(101̄3) twin in TaN (WC prototype); r²SCAN (remark: not checked against measurements); grain boundary energy per unit area 2.234 J/m2; grain boundary excess volume per unit area 0.31 Å
Σ9 (114)[1-10] symmetric tilt grain boundary in bcc V; r²SCAN (remark: this method missed its lab check); grain boundary energy per unit area 1.226 J/m2; interfacial excess volume per unit area 0.21 Å
the Σ5 (310)[001] symmetric tilt grain boundary in CsCl-type RuAl; RPBE (remark: not checked against measurements); grain boundary energy per unit area 1.311 J/m2
Σ = 19 (331)[11̄0] symmetrical tilt GB in fcc Ir; RPBE (remark: the same calculation in r2SCAN missed its lab check); grain boundary energy per unit area 1.303 J/m2
the (41-51) twin boundary in hcp Ru; GGA-PBEsol (remark: the same calculation in r2SCAN missed its lab check); grain boundary energy per unit area 2.386 J/m2
Σ73 (981)[-111] symmetric tilt grain boundary in bcc W; RPBE (remark: the same calculation in r2SCAN missed its lab check); grain boundary energy per unit area 1.748 J/m2
the Σ83 (119)[1-10] symmetric tilt grain boundary in fcc Cu; r²SCAN (remark: this method missed its lab check; may depend on the cell's size); grain boundary energy per unit area 0.722 J/m2; grain boundary excess volume per unit area 0.18 Å
Σ53 (950)[001] symmetric tilt grain boundary in bcc Ta; RPBE (remark: the same calculation in r2SCAN missed its lab check; may depend on the cell's size); grain boundary energy per unit area 1.410 J/m2
asymmetric 51.7° grain boundary (6 -8 5)/(2 0 -1) (Σ25) in CsCl-type NiAl; RPBE (remark: not checked against measurements; may depend on the cell's size); grain boundary energy per unit area 1 J/m2
Σ5 (001) twist grain boundary in rock-salt ZrN; r²SCAN (remark: not checked against measurements); grain boundary energy per unit area 2.12 J/m2; interfacial excess volume per unit area 0.57 Å
fcc rhodium bicrystal with a Σ3 [11̄0] asymmetric tilt boundary joining (552) and (112) planes; GGA-PBEsol (remark: the same calculation in r2SCAN missed its lab check); grain boundary energy per unit area 0.670 J/m2
the Σ53 (6-41)[11-2] symmetric tilt grain boundary in fcc Al; RPBE (remark: the same calculation in r2SCAN missed its lab check); grain boundary energy per unit area 0.455 J/m2